4H-SiC, Gd_{C} center, 4H polytype, quasi-cubic (k) C site, charge +2, 1 unpaired electron, Gd relaxed off the site by DFT-r2SCAN -> d(Gd–Si) for the 3rd–4th closest Si atoms among the neighbours of Gd and of its original site 2.68 Å, radial force constant for the 3rd to 4th shortest Gd–Si contacts (counting Si atoms neighbouring Gd or its unrelaxed site) 8.5 eV/Å²